DFT results

Task: estimate the r²SCAN ΔSCF on r²SCAN+rVV10 geometries result for an O atom (in C5MoO5; bonded to C; one of 5 alike) of the adsorbed product of the step Mo(CO)6 → Mo(CO)5* + CO* on bare Cu(111) surface (surface concentration Γ = 1.14 nm⁻²) (remark: its lab check passed, but had no case like this; the product may have lower forms).
Answer: O 1s core-electron binding energy (CEBE) from EF on a scale anchored to one measured line 532.37 eV

Q: What does r²SCAN+rVV10 on rescaled rev-vdW-DF2 geometries give for O-substituted PtSi(011) (Si-terminated, one Si → O, site depth 5.1 Å) (axis convention b < a < c, O relaxes away from the substitutional site) (remark: the same calculation in rev-vdW-DF2 missed its lab check on pure metals)?
A: The E_sub (O from H₂O(g) − H₂(g), Si to Si(s)) is 2.94 eV.